Relaxed structures from a DFT study of a Ga vacancy near the interface of HfO2 on GaAs(110)

They can include metastable forms and reference structures, such as a clean host or a free molecule. Learned potentials proposed many of the starting structures, and made any amorphous part.

A periodic cell (As48Ga47H4Hf39O78, net moment 1 μB), relaxed in HSE06:
216
Lattice="11.3358 0 0 0 12.0234 0 -0.0142 0.5917 27.5038" pbc="T T T"
As 7.181 0.094 0.05
Ga 8.181 2.332 0.117
As 1.251 0.11 0.28
As 6.926 4.467 0.303
Ga 2.865 2.014 0.42
As 1.365 4.01 0.433
Ga 2.629 10.152 0.591
Ga 8.556 6.256 0.655
Ga 2.627 6.013 0.83
As 1.233 8.055 0.817
As 7.646 8.541 0.845
Ga 9.126 10.699 0.849
Ga 10.981 12.021 2.133
Ga 5.888 0.176 2.174
As 9.776 2.2 2.158
As 4.322 10.23 2.346
As 4.312 2.079 2.402
Ga 5.656 4.155 2.4
Ga 0.039 3.996 2.455
As 4.357 6.215 2.482
Ga 5.758 8.255 2.464
As 10.024 6.073 2.603
As 11.07 8.307 2.757
As 1.224 12.091 4.234
Ga 8.506 2.104 4.277
Ga 2.805 10.201 4.327
As 7.147 12.088 4.298
Ga 2.825 2.002 4.361
As 1.476 4.066 4.416
As 7.075 4.097 4.401
Ga 2.876 6.093 4.445
Ga 8.644 10.104 4.361
Ga 8.461 6.111 4.518
As 1.435 8.103 4.514
As 7.115 8.156 4.489
As 9.919 2.119 6.313
Ga 5.705 12.108 6.307
As 4.231 2.056 6.395
Ga 0.017 4.109 6.395
Ga 5.636 4.087 6.4
Ga 5.649 8.152 6.448
As 4.207 10.147 6.368
Ga 0.012 12.139 6.393
As 4.255 6.126 6.468
As 9.926 6.116 6.47
Ga 11.324 8.137 6.531
As 9.935 10.14 6.464
Ga 8.498 2.128 8.325
As 7.095 12.127 8.334
Ga 2.848 2.099 8.436
As 1.455 4.126 8.374
As 7.052 4.115 8.418
Ga 8.475 6.128 8.45
As 7.07 8.155 8.449
Ga 2.827 10.171 8.42
As 1.392 12.155 8.446
Ga 2.854 6.134 8.489
As 1.447 8.133 8.491
Ga 8.526 10.135 8.481
As 9.956 2.164 10.313
Ga 5.667 12.148 10.324
Ga 5.618 4.133 10.431
Ga 0.052 4.155 10.359
As 9.914 6.13 10.438
Ga 5.636 8.199 10.442
As 4.228 2.11 10.464
As 4.254 6.168 10.51
Ga 0.04 8.104 10.513
As 9.983 10.12 10.493
As 4.186 10.181 10.452
Ga 0.009 12.17 10.515
Ga 8.485 2.251 12.24
As 7.275 12.152 12.189
As 1.51 4.145 12.329
As 7.016 4.166 12.436
Ga 8.376 6.187 12.354
As 7.014 8.204 12.445
Ga 8.568 10.092 12.493
Ga 2.73 10.189 12.49
Ga 2.896 2.101 12.569
Ga 2.96 6.12 12.636
As 1.443 8.091 12.556
As 1.346 12.208 12.624
Ga 5.682 12.078 13.928
As 10.002 2.33 14.195
Ga 11.32 4.488 14.158
As 9.664 6.234 14.404
Ga 11.176 8.188 14.421
As 4.152 10.22 14.41
As 4.345 2.039 14.546
Ga 5.683 4.151 14.536
Ga 5.633 8.228 14.499
Ga 11.12 12.23 14.634
As 4.273 6.17 14.743
As 9.793 10.187 14.679
H 8.955 2.389 15.287
O 1.133 5.041 15.455
O 6.476 11.689 15.607
H 6.602 8.436 15.71
O 7.008 4.138 15.974
O 0.399 8.024 16.315
O 0.086 0.75 16.52
Hf 4.367 11.957 16.616
Hf 8.32 5.631 16.742
Hf 1.577 6.267 16.822
O 8.659 7.914 17.22
O 9.06 3.835 17.311
Hf 10.238 9.085 17.335
Hf 7.226 11.626 17.395
O 3.088 1.225 17.477
O 5.863 1.215 17.468
O 6.53 6.318 17.452
O 2.741 10.788 17.489
Hf 6.925 2.885 17.642
O 3.246 7.513 17.64
O 8.537 1.33 17.717
Hf 10.392 2.352 17.655
O 2.903 4.94 17.713
O 5.371 10.537 17.774
O 8.979 10.679 17.822
O 5.098 3.805 17.888
Hf 4.641 5.966 18.038
O 0.264 5.582 18.077
Hf 1.304 12.228 18.071
O 1.085 2.492 18.218
Hf 3.212 3.049 18.402
Hf 3.709 9.325 18.483
O 8.727 5.974 18.744
O 0.071 10.449 18.675
Hf 7.426 7.591 18.937
O 10.823 0.967 19.141
O 10.627 7.976 19.07
O 5.281 7.779 19.245
O 7.255 11.813 19.499
Hf 9.325 11.738 19.604
O 7.157 3.246 19.682
O 10.421 3.492 19.684
Hf 10.555 5.97 19.654
O 2.161 9.111 19.874
O 7.673 9.299 19.885
O 1.945 0.714 20
O 4.914 5.264 20.009
O 4.344 2.177 20.066
O 2.256 3.785 20.064
O 4.217 10.388 20.227
Hf 0.724 2.446 20.445
Hf 0.169 9.194 20.38
Hf 6.283 10.506 20.671
O 7.252 6.845 20.838
Hf 8.781 3.427 20.942
O 8.945 1.284 20.99
Hf 5.529 3.489 20.99
O 0.674 6.411 21.061
O 10.127 10.632 21.084
O 9.41 5.319 21.238
Hf 3.499 0.625 21.266
Hf 5.267 6.837 21.281
O 3.296 7.101 21.457
Hf 2.271 5.196 21.578
O 5.432 12.141 21.627
O 10.066 8.083 21.698
Hf 3.134 9.194 21.748
O 5.3 8.86 21.898
O 0.172 1.32 22.095
O 0.908 3.723 22.128
O 7.221 4.367 22.132
O 1.152 8.954 22.24
O 4.114 4.314 22.275
O 7.53 10.875 22.361
O 2.907 1.9 22.612
Hf 8.185 6.291 22.592
O 3.084 11.086 22.593
O 5.93 2.353 22.737
Hf 9.208 9.614 22.753
Hf 9.678 0.937 22.887
O 9.319 3.026 22.866
Hf 0.204 7.285 23.078
O 5.875 6.554 23.208
O 7.759 8.296 23.341
O 1.787 5.934 23.395
Hf 6.265 12.306 23.42
O 9.994 6.094 23.63
Hf 0.97 2.438 23.753
O 10.035 11.179 23.807
Hf 5.833 8.681 23.942
O 3.557 8.83 23.949
Hf 4.237 3.083 23.995
Hf 7.604 3.22 24.029
O 7.916 1.175 24.053
O 10.26 8.64 24.2
O 5.536 10.638 24.318
O 4.607 0.989 24.514
O 7.818 5.364 24.49
O 10.736 1.479 24.622
Hf 3.437 11.415 24.583
O 1.741 12.465 24.659
O 2.43 3.263 24.845
O 4.013 5.091 24.835
O 0.186 4.275 24.917
O 5.932 3.586 25.038
Hf 5.831 5.735 25.224
O 0.885 7.31 25.188
Hf 2.028 5.288 25.304
Hf 9.817 5.134 25.392
O 0.983 9.884 25.353
Hf -0.004 11.699 25.409
O 5.752 7.676 25.604
Hf 2.565 8.56 25.641
O 8.816 3.419 25.794
Hf 10.736 8.637 26.107
O 3.4 10.312 26.335
O 3.09 6.824 26.468
O 9.752 6.826 26.585
O 10.114 10.494 26.66
H 3.903 2.567 26.759
H 6.941 9.32 27.022

A periodic cell (As48Ga47H4Hf39O78, net moment 1 μB), relaxed in HSE06:
216
Lattice="11.3358 0 0 0 12.0234 0 -0.0142 0.5917 27.5038" pbc="T T T"
Ga 8.207 2.27 0.088
As 1.269 0.117 0.294
As 6.899 4.369 0.276
Ga 2.87 2.037 0.422
As 1.363 4.024 0.444
Ga 8.718 10.373 0.483
Ga 8.523 6.147 0.626
As 7.364 8.308 0.649
Ga 2.586 10.098 0.615
Ga 2.55 6.09 0.832
As 1.118 8.092 0.93
Ga 5.856 0.175 2.179
As 9.808 2.173 2.181
As 4.322 10.237 2.344
Ga 0.054 0.233 2.385
As 4.322 2.112 2.411
Ga 5.662 4.173 2.392
Ga 0.03 4.045 2.45
As 10.004 6.084 2.522
As 4.326 6.21 2.471
Ga 5.709 8.235 2.484
As 10.044 10.239 2.508
As 7.126 0.148 4.308
Ga 8.53 2.156 4.293
As 1.46 0.215 4.412
Ga 2.947 2.156 4.438
As 1.5 4.151 4.405
As 7.107 4.161 4.385
Ga 2.872 6.205 4.444
As 1.46 8.209 4.38
Ga 2.881 10.227 4.354
Ga 8.524 6.178 4.474
As 7.13 8.196 4.47
Ga 8.572 10.183 4.46
Ga 5.724 0.153 6.336
As 9.945 2.181 6.322
Ga 0.043 0.189 6.429
Ga 0.05 4.172 6.381
Ga 5.707 4.179 6.415
As 9.961 6.179 6.444
Ga 0.035 8.191 6.408
As 4.264 10.197 6.401
As 4.316 2.162 6.455
As 4.29 6.191 6.457
Ga 5.696 8.204 6.454
As 9.97 10.199 6.466
Ga 8.527 2.184 8.335
As 7.13 12.179 8.346
As 1.481 4.186 8.367
As 7.105 4.187 8.43
Ga 8.53 6.192 8.441
As 1.46 8.185 8.432
Ga 2.85 10.212 8.421
As 1.427 0.185 8.47
Ga 2.874 2.163 8.453
Ga 2.884 6.195 8.472
As 7.112 8.206 8.454
Ga 8.565 10.187 8.482
As 9.986 2.208 10.318
Ga 5.689 12.19 10.328
Ga 0.082 4.201 10.354
Ga 5.643 4.185 10.426
As 9.948 6.176 10.435
Ga 5.662 8.241 10.438
As 4.257 2.158 10.473
As 4.272 6.216 10.504
Ga 0.071 8.148 10.481
As 4.208 10.22 10.453
As 10.014 10.165 10.49
Ga 0.038 12.215 10.528
Ga 8.504 2.286 12.238
As 7.294 12.187 12.194
As 1.536 4.179 12.323
Ga 8.399 6.222 12.346
As 7.037 4.203 12.43
As 7.036 8.238 12.441
As 1.459 8.123 12.541
Ga 8.588 10.125 12.486
Ga 2.746 10.217 12.485
Ga 2.919 2.136 12.573
Ga 2.981 6.157 12.635
As 1.371 12.24 12.633
Ga 5.691 12.105 13.928
Ga 0.003 4.513 14.146
As 10.025 2.355 14.19
As 9.676 6.251 14.402
Ga 11.185 8.207 14.411
As 4.166 10.241 14.402
Ga 5.697 4.173 14.525
Ga 5.655 8.254 14.498
As 4.358 2.065 14.551
Ga 11.128 12.247 14.628
As 4.298 6.196 14.74
As 9.803 10.204 14.672
H 8.98 2.421 15.284
O 1.156 5.075 15.434
O 6.475 11.7 15.606
H 6.62 8.471 15.71
O 7.01 4.145 15.966
O 0.397 8.039 16.313
O 0.076 0.752 16.516
Hf 4.36 11.959 16.617
Hf 8.319 5.634 16.738
Hf 1.562 6.278 16.83
O 8.654 7.904 17.215
O 9.051 3.835 17.311
Hf 10.229 9.079 17.337
O 6.522 6.317 17.443
Hf 7.219 11.629 17.395
O 3.072 1.225 17.467
O 5.849 1.215 17.473
O 2.726 10.787 17.488
Hf 6.912 2.887 17.631
O 3.23 7.513 17.64
O 8.523 1.33 17.701
Hf 10.379 2.351 17.652
O 2.887 4.942 17.712
O 5.356 10.538 17.772
O 8.966 10.672 17.811
O 5.084 3.806 17.87
Hf 4.629 5.963 18.024
O 0.233 5.574 18.057
Hf 1.292 12.228 18.066
O 1.073 2.489 18.214
Hf 3.197 3.049 18.397
Hf 3.691 9.326 18.486
O 8.713 5.969 18.743
O 0.042 10.447 18.688
Hf 7.414 7.582 18.933
O 10.81 0.962 19.135
O 10.616 7.965 19.069
O 5.267 7.771 19.24
O 7.252 11.802 19.498
Hf 9.326 11.716 19.599
O 7.142 3.238 19.669
O 10.41 3.486 19.679
Hf 10.542 5.954 19.652
O 2.14 9.107 19.88
O 7.663 9.289 19.877
O 1.932 0.708 19.991
O 4.897 5.254 19.998
O 4.327 2.169 20.055
O 2.237 3.781 20.061
O 4.206 10.371 20.225
Hf 0.712 2.436 20.443
Hf 0.147 9.18 20.389
Hf 6.273 10.496 20.662
O 7.235 6.838 20.833
Hf 8.765 3.411 20.931
O 8.935 1.27 20.976
Hf 5.512 3.478 20.983
O 0.655 6.399 21.059
O 10.106 10.617 21.093
O 9.387 5.304 21.228
Hf 3.483 0.613 21.259
Hf 5.247 6.828 21.264
O 3.277 7.088 21.471
Hf 2.251 5.184 21.584
O 5.414 12.122 21.621
O 10.042 8.068 21.705
Hf 3.106 9.184 21.76
O 5.267 8.845 21.904
O 0.157 1.304 22.088
O 0.888 3.709 22.128
O 7.205 4.345 22.119
O 1.125 8.938 22.244
O 4.092 4.286 22.264
O 7.514 10.856 22.354
O 2.878 1.886 22.602
Hf 8.162 6.275 22.586
O 3.051 11.081 22.569
O 5.915 2.329 22.723
Hf 9.185 9.588 22.767
Hf 9.663 0.914 22.87
O 9.303 3.004 22.855
Hf 0.185 7.274 23.094
O 5.86 6.522 23.186
O 1.762 5.919 23.401
O 7.726 8.279 23.352
Hf 6.245 12.281 23.416
O 9.975 6.07 23.618
Hf 0.951 2.42 23.751
O 10.028 11.161 23.799
Hf 5.785 8.659 23.933
O 7.9 1.148 24.042
Hf 4.209 3.042 23.983
Hf 7.58 3.191 24.005
O 3.503 8.893 23.996
O 10.239 8.614 24.214
O 5.54 10.613 24.329
O 4.574 0.948 24.488
O 7.798 5.326 24.476
O 10.715 1.459 24.614
Hf 3.414 11.352 24.576
O 1.715 12.418 24.668
O 3.991 5.053 24.808
O 2.412 3.227 24.854
O 0.175 4.244 24.907
O 5.909 3.545 25.021
Hf 5.805 5.689 25.196
O 0.862 7.29 25.203
Hf 2.017 5.268 25.307
Hf 9.802 5.095 25.37
O 0.931 9.871 25.391
Hf 11.296 11.681 25.404
O 5.671 7.622 25.574
Hf 2.518 8.553 25.746
O 8.803 3.378 25.78
Hf 10.718 8.586 26.133
O 3.39 10.322 26.355
O 3.077 6.778 26.459
O 9.728 6.772 26.565
O 9.985 10.457 26.585
H 3.926 2.608 26.778
H 6.466 8.84 26.947
As 7.05 0.699 27.501

A periodic cell (As96Ga95H8Hf78O156, charge +3), relaxed in HSE06:
433
Lattice="11.3358 12.0234 0 -11.3358 12.0234 0 -0.0142 0.5917 27.5038" pbc="T T T"
Ga -3.107 14.29 0.086
Ga 8.187 14.274 0.086
Ga 2.553 10.036 0.309
As -10.112 12.071 0.318
As 1.252 12.113 0.277
As -4.453 16.401 0.269
As 6.953 16.42 0.268
Ga 8.674 10.382 0.447
Ga 2.843 14.084 0.391
As 1.305 16.042 0.395
As 1.209 3.866 0.461
Ga -2.539 10.273 0.508
Ga -8.509 13.945 0.46
As -3.96 8.282 0.648
As 7.3 8.311 0.594
Ga -8.674 10.125 0.591
Ga -2.754 6.167 0.66
Ga -2.846 18.197 0.651
As 1.282 20.082 0.721
Ga 2.613 18.033 0.792
Ga 2.856 5.439 0.954
Ga 5.762 12.147 2.128
As -1.579 2.148 2.202
As 4.138 10.149 2.249
Ga -5.443 12.153 2.187
As -1.522 14.158 2.178
Ga -0.012 0.206 2.414
As 0.107 8.123 2.425
As -7.015 10.22 2.371
Ga 0.042 12.214 2.398
As -7.019 14.085 2.415
As 4.294 14.132 2.369
Ga -5.656 16.144 2.425
Ga -0.025 16.08 2.445
Ga 5.678 16.189 2.389
Ga -0.054 4.016 2.545
Ga -5.643 8.208 2.486
Ga 5.673 8.271 2.453
As 4.313 18.203 2.487
As -1.419 22.253 2.536
As -1.357 6.148 2.647
As 4.323 6.194 2.617
As -1.315 10.133 2.621
As -1.389 18.139 2.56
Ga -0.099 20.216 2.697
As -4.227 12.149 4.337
As 6.995 12.136 4.3
Ga -2.809 14.147 4.304
Ga 8.451 14.122 4.302
Ga -8.47 10.213 4.406
Ga 2.823 10.214 4.35
As -9.922 12.201 4.423
As 1.425 12.228 4.421
Ga 2.915 14.182 4.417
As -4.256 16.138 4.426
As 1.453 16.165 4.394
As 7.07 16.152 4.408
As 1.455 4.083 4.451
Ga 2.794 6.131 4.55
As -4.269 8.169 4.503
As 1.38 8.171 4.521
As 7.064 8.169 4.459
Ga 8.459 10.198 4.492
Ga -8.406 14.118 4.455
Ga -2.878 18.159 4.495
Ga 2.849 18.196 4.48
As 1.456 20.216 4.545
Ga -2.899 6.151 4.576
Ga -2.845 10.151 4.564
As -1.455 2.134 6.328
Ga 5.64 12.162 6.348
As -1.416 14.194 6.337
Ga -0.009 4.116 6.431
As -7.096 10.194 6.433
As 4.198 10.166 6.389
Ga -5.636 12.16 6.372
Ga -5.676 16.165 6.446
Ga 0.017 16.189 6.392
Ga 5.667 16.179 6.447
Ga -0.003 0.157 6.454
As -1.427 6.131 6.504
As 4.249 6.165 6.506
Ga -5.693 8.185 6.499
Ga -0.063 8.159 6.549
Ga 5.645 8.185 6.46
As -1.404 10.192 6.522
Ga 0.011 12.206 6.458
As -7.062 14.152 6.478
As 4.255 14.177 6.453
As -1.418 18.191 6.452
As 4.258 18.187 6.483
Ga 0 20.202 6.524
As -1.422 22.2 6.469
As 7.074 12.158 8.339
As 1.439 4.155 8.395
Ga 2.806 10.194 8.435
As -4.23 12.174 8.371
Ga -2.836 14.197 8.357
Ga 8.479 14.176 8.357
As -4.265 16.194 8.444
As 1.441 16.203 8.378
Ga -2.861 6.162 8.501
Ga 2.838 6.163 8.521
As -4.256 8.19 8.48
As 1.425 8.162 8.489
As 7.07 8.189 8.451
Ga -8.518 10.201 8.454
Ga -2.814 10.176 8.537
Ga 8.518 10.173 8.492
As -9.952 12.186 8.487
As 1.396 12.195 8.484
Ga -8.504 14.157 8.479
Ga 2.829 14.183 8.464
As 7.064 16.18 8.457
Ga -2.845 18.199 8.452
Ga 2.848 18.204 8.5
As 1.429 20.198 8.504
As -1.389 2.191 10.33
Ga -5.675 12.182 10.35
Ga 5.647 12.178 10.328
As -1.371 14.226 10.327
Ga 0.04 4.18 10.383
Ga 5.625 8.226 10.442
Ga -5.725 16.189 10.441
Ga 0.049 16.222 10.37
As -1.42 18.195 10.439
As -1.42 6.16 10.47
As 4.243 6.198 10.528
Ga 0.034 8.132 10.529
Ga -5.705 8.23 10.465
As -7.15 10.214 10.473
As -1.349 10.154 10.523
As 4.175 10.206 10.454
Ga 0.006 12.205 10.544
As -7.111 14.168 10.487
As 4.218 14.17 10.479
Ga 5.605 16.191 10.454
As 4.246 18.228 10.519
Ga 0.036 20.164 10.526
As -1.363 22.177 10.498
Ga -0.002 24.222 10.546
As -4.058 12.181 12.202
As 7.26 12.181 12.184
Ga -2.852 14.301 12.245
As 1.506 4.163 12.341
Ga 8.467 14.3 12.251
As 1.511 16.198 12.334
Ga -2.968 18.241 12.342
Ga -2.969 6.215 12.375
As 7.003 8.229 12.442
As -4.318 16.218 12.43
As -4.326 8.231 12.463
Ga -2.775 10.115 12.514
Ga 8.549 10.118 12.488
Ga -8.608 10.21 12.502
Ga 2.722 10.205 12.491
As 7.007 16.221 12.451
As 1.437 8.113 12.569
As -9.987 12.229 12.636
As 1.354 12.229 12.633
Ga -8.443 14.149 12.589
Ga 2.889 14.157 12.584
Ga 2.956 18.173 12.643
As 1.442 20.144 12.561
Ga 2.948 6.141 12.654
Ga -5.657 12.103 13.932
Ga 5.665 12.107 13.918
As -1.341 2.34 14.199
Ga -0.028 4.496 14.16
As -1.325 14.362 14.193
Ga -0.023 16.527 14.154
As -1.673 6.25 14.417
Ga -0.171 8.209 14.43
As -7.184 10.245 14.416
As 4.144 10.24 14.407
As -1.67 18.282 14.38
Ga -0.163 20.234 14.412
Ga -5.703 8.258 14.517
Ga 5.629 8.253 14.499
Ga -5.658 16.189 14.514
Ga 5.677 16.201 14.547
Ga -0.216 12.226 14.616
Ga 11.113 12.234 14.615
As -6.992 14.086 14.558
As 4.338 14.094 14.559
As 4.279 6.187 14.748
As -1.556 10.199 14.696
As -1.559 22.227 14.668
As 4.268 18.227 14.752
H -2.386 14.411 15.273
H 8.946 14.413 15.291
O 1.115 5.039 15.464
O 1.103 17.071 15.473
O -4.868 11.701 15.614
O 6.467 11.71 15.591
H -4.739 8.464 15.735
H 6.593 8.469 15.713
O -4.331 16.171 15.947
O 7.007 16.181 15.989
O 0.399 8.048 16.338
O 0.406 20.063 16.308
O 0.085 0.744 16.505
O 0.092 12.756 16.502
Hf -6.953 11.964 16.614
Hf 4.37 11.971 16.602
Hf -3.002 5.629 16.749
Hf -3.011 17.663 16.695
Hf 1.582 6.278 16.809
Hf 1.608 18.316 16.798
O -2.652 7.898 17.228
O -2.254 15.881 17.246
O -2.682 19.946 17.187
O -2.26 3.836 17.31
Hf -1.104 21.118 17.311
Hf -1.094 9.082 17.362
Hf -4.091 11.65 17.392
Hf 7.233 11.637 17.367
O -4.8 18.345 17.418
O -4.781 6.341 17.473
O -8.584 10.789 17.489
O 2.71 10.799 17.476
O -8.253 13.249 17.459
O -5.471 13.25 17.48
O 3.091 13.254 17.476
O 5.866 13.252 17.462
Hf -0.936 2.34 17.608
O 3.253 7.508 17.611
O -2.811 13.379 17.642
Hf -0.965 14.372 17.581
Hf -4.406 14.921 17.604
Hf 6.944 14.912 17.643
O 2.9 4.937 17.693
O 8.54 13.358 17.687
O 2.945 16.978 17.662
O 3.281 19.557 17.667
O 5.363 10.548 17.756
O -5.952 10.555 17.797
O -2.342 10.693 17.808
O 8.984 10.691 17.809
O -6.236 15.827 17.866
O 5.127 15.851 17.922
Hf 4.646 5.958 17.99
Hf 4.664 18.013 18.034
O 0.286 5.621 18.095
Hf -10.028 12.22 18.052
Hf 1.308 12.256 18.055
O 0.346 17.653 18.116
O 1.08 2.497 18.198
O 1.083 14.531 18.172
Hf 3.686 9.326 18.434
Hf -8.127 15.074 18.371
Hf 3.242 15.093 18.361
Hf -7.606 9.353 18.493
O -2.598 18 18.709
O 0.074 22.477 18.673
O -2.599 5.954 18.773
O 0 10.479 18.768
Hf -3.858 7.601 18.948
Hf -3.905 19.606 18.897
O -0.514 0.979 19.122
O -0.758 7.981 19.137
O -0.529 13.013 19.107
O -0.753 20.022 19.054
O 5.277 7.726 19.232
O -6.001 7.819 19.272
O -4.027 11.82 19.503
O 7.267 11.835 19.474
Hf -1.956 11.691 19.611
Hf 9.337 11.735 19.584
O -0.954 15.531 19.594
Hf -0.78 18.021 19.628
O -0.904 3.526 19.697
Hf -0.767 5.947 19.671
O -4.142 15.28 19.656
O 7.161 15.281 19.685
O 2.121 9.096 19.839
O 7.641 9.298 19.834
O -3.598 9.322 19.872
O 2.175 21.163 19.885
O 2.258 3.771 20.046
O -9.382 12.73 19.976
O 1.94 12.771 19.988
O -6.974 14.185 20.04
O 2.285 15.85 20.008
O -6.407 17.255 19.98
O 4.892 17.335 20.03
O 4.329 14.23 20.076
O 4.238 10.279 20.17
O -7.104 10.425 20.243
Hf 0.716 14.537 20.329
Hf 0.721 2.43 20.413
Hf 0.147 9.199 20.427
Hf 0.175 21.202 20.364
Hf 6.27 10.525 20.598
Hf -5.007 10.507 20.661
O -4.072 18.875 20.824
Hf -2.552 3.442 20.937
O -4.028 6.892 20.88
Hf -2.52 15.448 20.914
Hf -5.782 15.488 20.941
O -2.393 13.309 20.988
O 8.947 13.325 20.968
Hf 5.519 15.545 20.98
O 0.697 18.581 21
O 0.68 6.41 21.092
O -1.222 22.64 21.069
Hf 5.265 6.81 21.216
O -1.196 10.678 21.211
Hf -7.8 12.611 21.205
O -1.896 17.342 21.228
O -1.895 5.328 21.304
Hf -6.02 6.893 21.262
Hf 3.425 12.754 21.31
O 3.303 7.08 21.477
Hf 2.304 17.315 21.476
O 3.333 19.167 21.468
Hf 2.268 5.162 21.565
O -5.857 12.142 21.621
O 5.362 12.123 21.574
Hf 3.133 9.191 21.679
O -1.313 20.101 21.699
O -1.254 8.105 21.831
Hf -8.206 9.222 21.762
O 5.299 8.841 21.884
O -6.01 8.892 21.922
O 0.753 15.957 21.9
O 0.147 13.481 22.02
O 0.164 1.278 22.063
O 0.925 3.672 22.117
O -4.066 16.369 22.124
O 7.214 16.389 22.134
O 1.176 8.951 22.232
O -7.207 16.302 22.229
O 1.144 21.007 22.247
O 7.501 10.874 22.313
O 4.06 16.323 22.266
O -3.784 10.831 22.384
O 3.041 11.099 22.481
Hf -3.104 6.31 22.625
O -8.238 11.108 22.58
O -8.406 13.878 22.584
O 2.706 14.017 22.613
Hf -3.142 18.32 22.559
O -5.374 14.37 22.718
O 5.853 14.369 22.706
Hf -2.148 21.65 22.737
Hf -1.617 12.956 22.829
O -2.03 3.021 22.867
Hf -2.079 9.616 22.9
Hf 9.654 12.969 22.86
O -1.926 15.053 22.886
Hf 0.196 19.324 23.039
Hf 0.303 7.296 23.113
O -5.427 6.567 23.199
O -5.441 18.565 23.184
O 1.772 17.933 23.329
O 1.768 5.833 23.403
Hf -5.03 12.291 23.409
Hf 6.212 12.31 23.351
O -3.583 20.32 23.4
O -3.506 8.305 23.496
Hf 0.758 14.853 23.572
O -1.376 18.161 23.634
Hf 1.005 2.337 23.697
O -1.306 6.199 23.744
Hf 5.819 8.667 23.842
O 10.011 11.188 23.792
Hf -5.491 8.695 23.948
O 3.511 8.963 23.921
O -1.427 11.245 23.941
Hf -7.099 15.061 23.924
O -7.786 8.906 23.969
O -3.377 13.218 24.019
O 7.869 13.189 24.001
Hf 4.136 15.077 23.97
Hf -3.721 15.241 23.982
Hf 7.567 15.229 24.003
O -1.064 20.683 24.175
O -5.764 10.645 24.344
O 5.59 10.603 24.277
O -0.75 8.775 24.354
O 4.443 12.916 24.366
O -3.508 5.337 24.49
Hf 3.486 11.139 24.492
O -6.701 13.008 24.495
O -3.546 17.399 24.487
O -0.595 1.471 24.595
Hf -7.873 11.404 24.565
O -0.403 13.507 24.57
O 3.981 5.057 24.742
O -9.604 12.435 24.654
O 2.432 3.195 24.824
O 2.292 15.306 24.777
O 3.973 17.076 24.812
O 1.523 11.214 24.894
O 0.111 16.412 24.85
O 0.165 4.263 24.957
O -5.411 15.626 24.988
O 5.879 15.583 24.993
O 0.901 19.339 25.141
O 1.212 7.377 25.167
Hf -5.564 17.709 25.162
Hf 5.799 17.728 25.169
Hf 2.013 5.167 25.303
Hf 2.013 17.371 25.277
Hf -1.538 5.099 25.417
Hf -1.603 17.214 25.393
O 0.962 21.925 25.357
Hf -0.033 23.714 25.382
O 5.216 7.66 25.494
Hf -0.17 11.77 25.503
O -5.676 7.638 25.574
Hf 2.558 20.61 25.681
O -2.542 3.365 25.779
Hf 3.07 8.277 25.806
O -2.517 15.434 25.778
Hf -0.596 20.641 26.074
Hf -0.258 8.459 26.241
O 3.675 10.181 26.324
O -7.912 10.35 26.329
O 3.097 18.829 26.423
O -1.629 18.878 26.582
O -1.338 22.48 26.585
O 3.154 6.482 26.689
O -1.385 6.784 26.664
O -1.094 10.305 26.692
H 3.832 14.607 26.683
H -7.49 14.65 26.791
H -4.822 8.796 26.921
H 6.413 8.838 26.88
O 1.558 9.038 27.074
As -4.19 12.661 27.496
As 6.997 12.712 27.455
